DFT results

r²SCAN ΔSCF gives the Be–S complex (Be_B–S_N) in zinc-blende BN (charge 0, atom: Be with 3 N at 1.61 Å and 1 S at 1.85 Å, part of the defect) (remark: such values missed their lab check, which had only other elements; functionals differ on Be's initial-state shifts) an initial-state contribution to the Be 1s core-level shift relative to substitutional Be on the B site in charge state -1 of 0.98 eV and a final-state screening term in ΔEB(Be 1s) relative to Be_B(q = -1) of -0.17 eV. DFT-r2SCAN gives Ir incorporated on the Si sublattice in zinc-blende Si₀.₅Ge₀.₅ [F4̄3m] (ordered alloy, total magnetic moment 1 μB for q = 0 and 0 μB for q = -1) (remark: the same atoms are lower as another defect; the spin is unsure; such values missed their lab check) a photoluminescence linewidth at 0 K for recombination of a valence-band hole with the defect in charge state -1 of 0.10 eV. DFT-r2SCAN predicts that interstitial B in Ti2N [P42/mnm] (most stable site, B next to 6 Ti and 2 N) has a closest B-Ti contact of 2.03 Å, a closest B-N contact of 2.57 Å and a separation of the boron atom from the closest ideal B-neighboring titanium lattice site of 1.78 Å. r²SCAN+rVV10 predicts that the reaction GeH4(g) + H* → GeH3* + H2(g) (exchange with a surface group; the molecule's Ge atom gives one of its own H atoms to the leaving group, and takes the surface's) at a surface N atom on H-terminated GaN(0001̄) (H-covered to 0.75 monolayer, 1.05 nm² periodic surface cell) (remark: not checked against measurements; a lower path may exist) has a transition-state energy relative to an intermediate of 3.02 eV, a transition-state energy relative to the separated reactants of 2.53 eV and a reverse reaction barrier relative to the adsorbed product state of 2.49 eV. HSE06 on r²SCAN geometries gives an In atom (bonded to 5 O at 2.12 to 2.22 Å) (the lower in coupling of 2 such) in amorphous InGaO_x (In/Ga = 3/1) (sample 8, generated by quenching, no defect introduced) (remark: such values missed their lab check, which had only other elements; a learned potential made the glass) a C_Q(¹¹⁵In) of -142 MHz. harmonic transition-state theory on RPBE//rev-vdW-DF2 predicts that the reaction Ta(CH₃)₃Cl₂* + Al* → Ta(CH₃)₃Cl* + AlCl* on Al-terminated Al₃Ta(110) precovered with 17.2 Al per nm² (slab area 1.4 × 10⁻¹⁴ cm² per cell) (remark: a lower path, on which other bonds change too, may exist; may be too fast, as any rise to the separated fragments isn't counted) has a log10 k_fwd (s⁻¹ per site, unit coverages) at 200 °C of 0.9, a log10 k_fwd (s⁻¹ per site, unit coverages) at 300 °C of 2.7 and a log10 k_fwd (s⁻¹ per site, unit coverages) at 400 °C of 4.0. transition-state theory with Eckart tunneling on ωB97M-V//ωB97X-D3(BJ) gives the gas-phase reaction between Hf(CH₃O)₄ and atomic O yielding Hf(CH₃O)₃(HCHO) and OH by abstraction (remark: not checked against measurements; overstated, as the saddle lies below the reactants) a decadic logarithm of the reaction rate constant in cm³ per molecule per second at 100 °C in the high-pressure limit of -10.0, a decadic logarithm of the reaction rate constant in cm³ per molecule per second at 200 °C in the high-pressure limit of -10.2, a decadic logarithm of the reaction rate constant in cm³ per molecule per second at 300 °C in the high-pressure limit of -10.3 and a decadic logarithm of the reaction rate constant in cm³ per molecule per second at 400 °C in the high-pressure limit of -10.4. r²SCAN on HSE06 geometries predicts that the vacancy–H complex (V_O–Hᵢ) in theta-Al₂O₃ (charge 0, spin 1/2, on the O site with 3 Al at a mean 1.79 Å, about Cs symmetry, nucleus: O with 3 Al at 1.76 to 1.86 Å, 1.76 Å from the atom with the most spin, mean of 2 alike) (remark: this charge is never the stable one) has a quadrupolar coupling constant χ of oxygen-17 of 2.55 MHz and a net spin within the atom's Voronoi cell of 0.041 electrons. HSE06 on r²SCAN+rVV10 geometries predicts that polar o-ZrO₂ with 12.5% of the cations replaced by Y and 3.12% of the O sites left vacant as compensation (+2% biaxial strain relative to the polar phase's (111) plane, lowest-energy orientation for this phase, one Zr₂₈Y₄O₆₂ SQS cell) (remark: not checked against measurements; the best-oriented polar phase is strongly distorted) has a calculated band gap (counting any defect levels) of 5.0 eV. DFT-r2SCAN predicts that the H-N interstitial pair in Ru [P6₃/mmc] (supercell: 96 sites, separation: 2.42 Å, shared host neighbors: 3, Ru neighbors: 6 for H, 6 for N) (remark: not checked against measurements) has a binding energy Eb (positive values indicate an attractive interaction) of -0.117 eV. DFT-HSE06 predicts that Se incorporated on the O sublattice in m-ZrO₂ (on O bonded to 3 Zr at 2.09 Å on average, magnetization 0 μB per cell at charge +4 and 1 μB per cell at charge +3, not the lowest-energy form at charge +4) (remark: it has rearranged away from the named sites; one charge is never the lowest (negative U); the host also self-traps holes; such barriers missed their lab check, and real ones can be far lower) has a ΔEb for hole capture, q = +3 (classical, from potential energy curves along the configuration coordinate) of 0.00 eV and a hole capture barrier from Marcus theory (initial charge state +3) of 0.02 eV. rev-vdW-DF2 gives the surface reaction CH₂CH(CH₂)O(ads) + O(ads) → CH₂CH(CH)O(ads) + OH(ads) on Pt(111) a dTS(C-H), breaking bond of 1.36 Å, a hydrogen-oxygen distance in the activated complex (bond being formed) of 1.23 Å, an abs(ν_imag) at the TS, rigid slab of 1384 cm^-1, a q_ads(TS), net Bader charge of -0.83 e and a change in forward activation energy on including zero-point energy of -0.17 eV. rev-vdW-DF2 gives an ordered monolayer of the phosphonic acid C4H11O3P (R-PO(OH)2 → RPO3H* + ½ H2, R = butyl) on bare Ti(0001) (3.85 molecules per nm², 2 per cell) (remark: r2SCAN+rVV10's magnetism here may be an artefact; without spin, though the layer may be magnetic) a gauche defect count of the molecular tails of 0 per cell, a mean molecule–substrate bond count of 4 per molecule and an average distance from the adsorbate's O to the surface Ti atoms it is bonded to of 2.20 Å. r²SCAN+rVV10 gives one HF molecule in normal-density amorphous SiO₂ generated by bond switching (solute at rest in its lowest-energy site in one amorphous cell, centred 2.49 Å from the nearest atom of the solute-free host, minimum solute–host separation r(H–O) = 1.62 Å) (remark: the glass is a bond-switching model) an atoms-in-molecules (AIM) net molecular charge of -0.05 e, a molecular bond length of 0.957 Å, a maximum host-atom displacement of 0.12 Å and a strain energy of the glass network of 0.07 eV. DFT-r2SCAN predicts that S at the C site with added H near the interface between SiO₂ and 4H-SiC(112̄0) (interface 1, depth 2.2 Å on the 4H-SiC side) (remark: one site in one model; not checked against measurements) has a dissociation energy for release of a free H atom, defect charge q = +1 in both initial and final states of 2.75 eV, a dissociation energy for release of a free H atom, defect charge q = 0 in both initial and final states of 1.19 eV, a dissociation energy for release of a free H atom, defect charge q = -1 in both initial and final states of 1.99 eV, an energy released on capture of an isolated hydrogen atom from vacuum (EF − EV = 0 in 4H-SiC) of 2.75 eV, an energy gain on capture of a neutral H atom from vacuum (Fermi level at the centre of the 4H-SiC gap, positive if exothermic) of 2.55 eV and an energy released on binding a free H atom with the Fermi level at the bottom of the 4H-SiC conduction band of 1.56 eV. DFT-HSE06 predicts that Si on Al's site next to a vacancy of As in zinc-blende AlAs [F-43m] (in its lowest form at each charge) (remark: it may have changed its form; not checked against measurements) has a formation energy relative to the unstrained crystal at -2% biaxial strain in the (001) plane, most stable orientation, defect charge -1, Fermi energy at the valence band edge of -495 meV. HISS predicts that the Ga–vacancy complex (Ga_In–V_In) in bixbyite In₂O₃ (In sites: CN = 6 to O, d_avg = 2.19 Å, and CN = 6 to O, d_avg = 2.19 Å, M = 1 μB (q = -2), 0 μB (q = -3), metastable at q = -3) (remark: one charge is never the lowest (negative U); such values missed their lab check) has a structural relaxation energy of the q = -2 state from the atomic positions of the q = -3 state of 1.45 eV, a Huang–Rhys factor on the q = -2 potential energy surface, starting from the q = -3 structure of 49, an effective mode energy in charge state -2, one-dimensional -2/-3 configuration coordinate of 27 meV, a structural relaxation energy of the q = -3 state from the atomic positions of the q = -2 state of 1.50 eV, a Huang–Rhys factor on the q = -3 potential energy surface, starting from the q = -2 structure of 47 and an effective mode energy in charge state -3, one-dimensional -2/-3 configuration coordinate of 29 meV. DFT-r2SCAN predicts that a Zn atom (bonded to 3 O; to 4 O without the defect; 1.58 Å from the defect) at an O vacancy (charge 0; the missing O was bonded to 1 Ga and 2 Zn; nearest metals Zn at 1.6 Å, Zn at 1.6 Å, Ga at 1.6 Å, Zn at 3.3 Å and Zn at 3.4 Å) in amorphous GaZnO_x (Ga/Zn = 1/2) (remark: such values missed their lab check; a learned potential made the glass) has a ⁶⁷Zn quadrupolar coupling constant C_Q of -15.4 MHz and an EFG asymmetry parameter η of 0.64. r²SCAN+rVV10 on rev-vdW-DF2 geometries gives an ordered monolayer of the phosphonic acid C12H11O3P (R-PO(OH)2 → RPO3H* + ½ H2, R = biphenyl-4-yl) on (111) face of bare iridium (grafting density 3.93 molecules/nm², 2 per simulation cell) (remark: this kind of calculation missed its lab check; such changes were mostly too negative) a coating-induced work function change of -2.14 eV. DFT-r2SCAN predicts that an O atom (bonded to 1 In and 3 Zn; 3.22 Å from the defect) at interstitial H (charge -1; as H on metal; nearest metals Zn at 1.6 Å, Zn at 1.7 Å, In at 2.8 Å, Zn at 2.8 Å and Zn at 3.3 Å) in amorphous In-Zn oxide (In:Zn = 1:2) (remark: not checked against measurements; a learned potential made the glass; usually not the lowest form at this charge; without the cell's charged background, about 0.2 eV higher per unit of positive charge; with the core hole its sign may differ) has an initial-state chemical shift of the O 1s binding energy from its mean in the defect-free film of 0.34 eV and an O 1s binding energy shift without final-state effects, relative to the same atom in the absence of the defect of 0.00 eV. DFT-PBEsol gives the band of the antisymmetric deformation of CH3 bonded to C (2 modes per cell) at the reacting site after the step Pt(MeCp)Me3 → Pt(MeCp)Me2* + Me* on bare Mo(110) (1.1 nm² cell) (remark: not checked against measurements; other bonds also changed, which the equation doesn't show; the product may have lower forms) an infrared intensity I⊥ (per cell, field perpendicular to the surface plane) of 1.9 km/mol. ωB97M-V/SMD//B3LYP-D4 predicts that Si–Ge oxidation by H₂O₂(aq) in SiGe modeled as the Si(GeH₃)(OH)₂-GeH₃ cluster (1 mol/L etchant, direct one-step oxidation, no extra explicit H2O) (remark: this method missed its lab check; the change with temperature is unreliable; ωB97M-V's barriers for Ge and SiGe are far above those from measured etch rates) has a ΔG‡ at 80 °C (maximum rise in G from the reactants or any prior minimum) of 140.8 kJ/mol and a base-10 logarithm of the per-bond Eyring rate in s⁻¹ at 80 °C and an etchant concentration of 1 mol L⁻¹ of -8.0. DFT-r2SCAN predicts that oxygen trapped by the silicon vacancy in NiSi₂ [Fm3̄m] (1 Si and 2 Ni around the oxygen atom) has a net Bader charge of oxygen of -1.39 e and an O Bader volume of 11.9 Å^3. DFT-PBEsol gives Ir adatom on monolayer MoS₂, biaxial tensile strain ε = 1.5%, single-adatom limit (remark: the same calculation in r2SCAN+rVV10 missed its lab check on metal adatoms) a ΔE_ads from the free atom (negative = exothermic) of -4.171 eV. B2GP-PLYP-D3(BJ)//ωB97X-D3(BJ) gives the gas-phase dissociative ionization e⁻ + TiF2(NMe2)2 → TiF2(NMe2) + NMe2⁺ (rearranged) + 2 e⁻ (remark: not checked against measurements) an Eth (thermochemical, 0 K) of 9.07 eV. DFT-r2SCAN predicts that an O atom (bonded to 3 Ga; to 1 In and 3 Ga without the defect; 2.37 Å from the defect) at an O vacancy holding two H (charge +2; as one H on metal and a hydroxyl; the missing O was bonded to 3 Ga; nearest metals Ga at 2.0 Å, Ga at 2.1 Å, Ga at 2.3 Å, Ga at 2.8 Å and Ga at 3.1 Å) in amorphous InGaO_x (In/Ga = 1/2) (remark: not checked against measurements; a learned potential made the glass; without the cell's charged background, about 0.2 eV higher per unit of positive charge; with the core hole its sign may differ) has an initial-state chemical shift of the O 1s binding energy from its mean in the defect-free film of -0.29 eV and an O 1s binding energy shift without final-state effects, relative to the same atom in the absence of the defect of 0.05 eV. r²SCAN+rVV10 predicts that the reaction GeCl2(g) + Cl* → GeCl3* (insertion in a surface bond) at a surface Ge atom on Cl-passivated Ge(110) (slab model with a 1.36 nm² lateral cell) (remark: not checked against measurements; includes the strain of a crowded layer) has an energy barrier measured from the adsorbed state of 1.09 eV, a transition-state energy relative to the separated reactants of 0.64 eV, a reverse barrier of 0.12 eV and an energetic span of the reaction path (largest rise from any state to a later one) of 1.09 eV. r²SCAN on r²SCAN+rVV10 geometries gives a Sn atom (in C6H18N3Sn; bonded to 3 N, and to 2 N of the surface) of the adsorbed product of the step N-H* + Sn(NMe2)4 → N-Sn(NMe2)3* + HNMe2 on AlN(101̄0) surface with every topmost Al capped by one NH₂ and every topmost N by one H (adsorbate coverage of 1.08 per nm²) (remark: the product may have lower forms) a net Bader charge of the tin atom in the ground state of 2.14 e, an atoms-in-molecules (AIM) charge on Sn with the core vacancy present and its charge counted of 2.34 e and an adsorbate Bader electron gain in the core-hole state (overstates charge transfer) of 0.30. PBE0-D3(BJ)/SMD//B3LYP-D4 predicts that the aqueous cleavage of the Si-Si bond of SiF3-SiF3 (a cluster model of silicon) by OH⁻ (3 further explicit waters, etchant at 1 mol/L, an alternative to the lowest path found, associative path) (remark: this method missed its lab check) has a ΔG‡ at 25 °C (maximum rise in G from the reactants or any prior minimum) of 47.3 kJ/mol. optB88-vdW//rev-vdW-DF2 gives the reaction N(CH3)2* → CH3NCH2* + H* on Si-terminated NbSi2(10-12) precovered with 5.9 N per nm² (1.53 nm² cell) (remark: the same calculation in rev-vdW-DF2 missed its lab check on clean surfaces' barriers; the surface itself rearranges; the layer has a lower arrangement that the search missed; the barrier may be too low, as DFT didn't follow the whole path) an activation energy from the adsorbed reactant of 1.25 eV. r²SCAN+rVV10 with HSE06 band edges gives Mo incorporated on the Mg sublattice in ordered Mg₀.₅Zn₀.₅Se [P4̄m2] (chemically ordered alloy) a ZPL energy for electron capture by the +2 charge state of 1.74 eV, a Franck–Condon relaxation energy on electron trapping by the +2 charge state of 0.42 eV, a ⟨ħω⟩ (e⁻ capture, initial q = +2) of 22 meV, a HR factor S, lower limit (e⁻ capture, charge state +2) of 18.7, a classical ΔEb for nonradiative electron capture at charge +2 of 1.04 eV and a FWHM at 300 K of the luminescence from electron capture by a centre of charge +2 of 0.36 eV. DFT-r2SCAN gives a freestanding 0.62-nm-thick (110)-oriented thin film of CoSi [P2₁3] (12-layer slab, both surfaces Si-terminated, cut 0.58 Å above the underlying Co/Si layer, 3.7 F atoms/nm² ordered on the upper surface only, T = 300 K, transport along [001], atomic-sphere projection) (remark: magnetic here, unlike the bulk, perhaps spuriously; functionals differ widely on its moments; very sensitive to the Fermi level) a fraction of the ballistic conductance carried by layer 6 from the top (Si) of 1.3 %, a fraction of the ballistic conductance carried by layer 7 from the top (Si) of 1.2 %, a fraction of the ballistic conductance carried by layer 8 from the top (Co/Si) of 9.5 %, a fraction of the ballistic conductance carried by layer 9 from the top (Co) of 7.8 %, a fraction of the ballistic conductance carried by layer 10 from the top (Co) of 6.8 % and a fraction of the ballistic conductance carried by layer 11 from the top (Co/Si) of 12.3 %.